[r2SCAN meta-GGA] TiAlN₂ [I4₁/amd, no. 141], Zn interstitial migration, atomically ordered alloy: Bader charge on Zn at the saddle point = 0.72 e, magnetic moment of Zn at the transition state = 0.0 μB, transition-state relaxation volume = 20.2 Å3, minimum Zn-N distance at the transition state = 1.82 Å, minimum Zn-Al distance at the transition state = 2.02 Å, minimum Zn-Ti distance at the transition state = 2.20 Å